First-principles data

Ru(101̄0) bearing 6.5 terrace Cl per nm², etch step *RuO3 + *Cl → RuO3Cl(g) (the Ru is an adatom, and takes Cl from the terrace), in-plane supercell area: 0.92 nm2 by transition-state theory on RPBE//r²SCAN+rVV10 (remark: not checked against measurements; a higher saddle may lie on the way; its electronic state is in doubt; r2SCAN+rVV10's magnetism here may be an artefact; the products lie above the transition state) → log10(k [s⁻¹]) of the activated step at 25 °C 2.9, log10(k [s⁻¹]) of the activated step at 250 °C 6.7, log10(k [s⁻¹]) of the activated step at 600 °C 8.7
otherwise bare GaSb(110), reaction CH3* + H* → CH4(g) (recombinative desorption) at two bonded surface atoms (Ga-CH3 and Sb-H), 1.58 nm² simulation cell by transition-state theory on r²SCAN+rVV10 (remark: this method missed its lab check on barriers) → common logarithm of the reaction rate constant over the barrier (s⁻¹) at T = 400 °C 3.1, common logarithm of the reaction rate constant over the barrier (s⁻¹) at T = 550 °C 4.9, common logarithm of the reaction rate constant over the barrier (s⁻¹) at T = 700 °C 6.1